Simulation summary

Compound & Symmetry & Case & Functional & Remark & Result \\
\hline
diamond-cubic Ge & Fd-3m & interstitial S diffusion, path: the lowest for long-range travel, charge 0 & hybrid DFT (HSE06) & the same calculation in r2SCAN missed its lab check & migration volume (positive if pressure raises the barrier) 3.3 Å³; slope of the migration barrier with tensile biaxial strain in the (001) plane (minimum over orientations) -64 meV/%; slope of the migration barrier with tensile biaxial strain in the (001) plane (maximum over orientations) 50 meV/%; slope of the migration barrier with tensile strain under uniaxial stress along [110] (minimum over orientations) -67 meV/%; slope of the migration barrier with tensile strain under uniaxial stress along [110] (maximum over orientations) 45 meV/% \\
amorphous SiOCN with 11% H (modelled as Si40O40N18C10H14) & - & one NO molecule, at one cell's bottleneck, centred 1.88 Å from the nearest atom of the undisturbed glass, closest contact N to H 2.02 Å & transition-state theory on r²SCAN+rVV10 & not checked against measurements; the glass is a bond-switching model; the search can miss sites where the gas takes an electron or reacts; may hold only below about 10^5 Pa; the gas only turns or shifts at the saddle; uncertain by an order of magnitude or more; a real film may be far more permeable & log10 of the permeability in mol/(m s Pa) (that cell's, dilute gas, 25 °C) -15.8 \\
Ru4Si3 & Pnma & - & optB88-vdW//rev-vdW-DF2 & - & harmonic enthalpy of formation at 298 K -0.416 eV/atom \\
gas-phase reaction cyclo[C(CH3)(SiCl3)CHCHCHCH] → MeCp + SiCl3 & - & - & rev-vdW-DF2//PBE0-D3(BJ) & not checked against measurements & reaction enthalpy at 298 K 267.2 kJ/mol \\
initially bare Si0.5Ge0.5(100), with buckled dimers (p(2×2)), after adsorbing 3.3 Br per nm² & - & 1.23 nm² surface cell & rev-vdW-DF2//r²SCAN+rVV10 & one random arrangement of the alloy; r2SCAN+rVV10 missed its lab check on level shifts & shift of the vacuum level from the unmodified surface (against the potential deep in the slab) 0.56 eV \\
amorphous SiO2 surface bearing 4.1 OH groups per nm² & - & reaction O-H* + MoCl5 → O-MoCl4* + HCl at a full inhibitor layer of butylphosphonic acid (bound by BuPO3H2 + OH* → PC4H10O3* + H2O; 3.4 per nm²), less one molecule per cell,, 1.45 nm² supercell & rev-vdW-DF2//r²SCAN+rVV10 & not checked against measurements; one patch of a glass that a learned potential made; the separated products may be too high; the slab has a lower form & reaction energy (from the separated reactants to the separated products) -0.40 eV \\
BN & F-43m & Si on B's site, charge -1 & DFT (r2SCAN) & such values missed their lab check & initial-state N 1s binding-energy shift from the perfect crystal (mean over 2 atoms 1.7 Å from the defect's centre, the lower in value of 2 sorts there) -0.71 eV; initial-state N 1s binding-energy shift from the perfect crystal (one atom 1.7 Å from the defect's centre, the higher in value of 2 sorts there) -0.38 eV; initial-state N 1s binding-energy shift from the perfect crystal (one atom 1.8 Å from the defect's centre) -0.38 eV; initial-state N 1s binding-energy shift from the perfect crystal (mean over 2 atoms 3.9 Å from the defect's centre) -2.38 eV \\
O-terminated TiN(111) (1 ML of O on the sites of the next N layer, with H on one third of the O atoms) & - & N atom (in H5N2, which has no bond to the surface; bonded to 3 H and N; donating 2 H bonds to O) of reacted N2H4 (turned into H5N2 (with H from the slab, with no bond to the surface)), surface concentration Γ = 1.08 nm⁻² & r²SCAN ΔSCF on r²SCAN+rVV10 geometries & its lab check passed, but had no case like this; an idealized termination; other products may be lower; a charge-transfer final state, so the main line may lie higher & core-level N 1s binding energy (from the Fermi level, calibrated to one measured line) 403.03 eV; core-level N 1s binding-energy shift (relative to the substrate's own line) 5.82 eV; final-state (screening) part of the N 1s shift (relative to the substrate's own line) 2.33 eV \\
bare (111) facet of bixbyite-structured In2O3 & - & reaction In* + SnCl4(g) → [1 Sn in In's place, with 1 Cl adsorbed]* + InCl3(g) at a top In atom (originally bonded to 5 O), 1.78 nm² surface cell & RPBE//r²SCAN+rVV10 & not checked against measurements & reaction energy of the conversion -0.71 eV \\
H-covered 4H-SiC(0001) & - & reaction Al(CH3)3(g) + H* → Al(CH3)2* + CH4(g) (exchange with a surface group; the two bonds swap partners) at a surface Si atom, 0.98 nm² cell & HSE06-D3(BJ)//r²SCAN+rVV10 & not checked against measurements & adsorption energy before reaction (negative if bound) -0.53 eV; reaction energy (from the separated reactants to the separated products) -0.50 eV; reaction energy (from the separated reactants to the adsorbed products, before desorption) -0.66 eV; desorption energy of the gaseous product 0.16 eV \\
bimolecular oxidative-addition reaction between Ru(CH2CHCHCH2)(CO)2(g) and H2(g) producing RuH2(CH2CHCHCH2)(CO)2(g) & - & - & r²SCAN-D4 on a saddle from the learned potential OrbMol-v2 & not checked against measurements; DFT didn't confirm this saddle & transition-state electronic energy relative to the separated reactants (singlet path, step 2 of 2) -60.2 kJ/mol \\
amorphous Si3N4 with 4.3×10¹⁴ cm⁻² NH2 and 4.3×10¹⁴ cm⁻² NH & - & reaction N-[C3H7Cl2Si]* + MoCl5 → N-MoCl4* + [C3H7Cl2Si]Cl at a full inhibitor layer of trichloro(propyl)silane (bound by Si(nPr)Cl3 + H* → SiC3H7Cl2* + HCl; 2.6 per nm²), 1.16 nm² supercell & rev-vdW-DF2//r²SCAN+rVV10 & not checked against measurements; from a constrained structure, not a true saddle; its edge-sharing tetrahedra may be unusually reactive; one patch of a glass that a learned potential made; the slab has a lower form & transition-state energy (relative to the separated reactants) 3.05 eV; activation barrier (from the adsorbed state) 3.72 eV \\